Computed values

single Zr adatom on uncoated MgO(100)
functional: rev-vdW-DF2
remark: the same calculation in r2SCAN+rVV10 missed its lab check on barriers; functionals disagree on its spin
minimum activation energy for surface diffusion by hopping: 0.657 eV

single Ag adatom on 1.5% biaxially tensile-strained Al(111)
functional: RPBE
remark: not checked against measurements
minimum activation energy for surface diffusion by hopping: 0.073 eV
E<sub>exch</sub>, barrier for swapping with a top-layer atom: 0.586 eV